DFT results

compound & functional & remark & result \\
\hline
elementary step H$_{2}$O* + F* → HF* + OH* on Ir(111) & harmonic transition-state theory on r²SCAN+rVV10//rev-vdW-DF2 & the same calculation in rev-vdW-DF2 missed its lab check on barriers; the saddle is only one stage's, and another may be higher; DFT didn't follow the whole path & log10 of the forward rate constant in s⁻¹ (200 °C, per site at unit coverages) 9.5; log10 of the forward rate constant in s⁻¹ (300 °C, per site at unit coverages) 10.2; log10 of the forward rate constant in s⁻¹ (400 °C, per site at unit coverages) 10.7; log10 of the backward rate constant in s⁻¹ (300 °C, per site at unit coverages) 12.9 \\
the reaction CNH2* → CNH* + H* on Si/Ti-terminated C54-TiSi2(131) (axes a < b < c) & harmonic transition-state theory on r²SCAN+rVV10//rev-vdW-DF2 & the same calculation in rev-vdW-DF2 missed its lab check on barriers & log10 of the forward rate constant in s⁻¹ (200 °C) 0.7; log10 of the forward rate constant in s⁻¹ (300 °C) 2.9; log10 of the forward rate constant in s⁻¹ (400 °C) 4.5; log10 of the backward rate constant in s⁻¹ (300 °C, per site at unit coverages) 4.0 \\
the reaction RhCl3* + Si* → RhCl2* + SiCl* on Rh(111) & harmonic transition-state theory on rev-vdW-DF2 & this method missed its lab check on barriers; the barrier may be too low, as DFT didn't follow the whole path & log10 of the forward rate constant in s⁻¹ (200 °C, per site at unit coverages) 9.7; log10 of the forward rate constant in s⁻¹ (300 °C, per site at unit coverages) 10.1; log10 of the forward rate constant in s⁻¹ (400 °C, per site at unit coverages) 10.4; log10 of the backward rate constant in s⁻¹ (300 °C, per site at unit coverages) 7.1 \\
Mo(111): cyclo[C(CC)CHCHCHCHCH]* → cyclo[C(CC)CCHCHCHCH]* + H* & harmonic transition-state theory on r²SCAN+rVV10//rev-vdW-DF2 & the same calculation in rev-vdW-DF2 missed its lab check on barriers & log10 of the forward rate constant in s⁻¹ (200 °C) 7.8; log10 of the forward rate constant in s⁻¹ (300 °C) 8.8; log10 of the forward rate constant in s⁻¹ (400 °C) 9.5 \\
surface reaction Ru(CO)$_{3}$_ads → Ru(CO)$_{2}$_ads + CO_ads over Ru(10-11) & harmonic transition-state theory on r²SCAN+rVV10//rev-vdW-DF2 & the same calculation in rev-vdW-DF2 missed its lab check on barriers; a ligand is bound by another atom than usual; the barrier may be too low, as DFT didn't follow the whole path; an earlier saddle may be higher & log10 of the forward rate constant in s⁻¹ (200 °C) 13.0; log10 of the forward rate constant in s⁻¹ (300 °C) 13.1; log10 of the forward rate constant in s⁻¹ (400 °C) 13.1 \\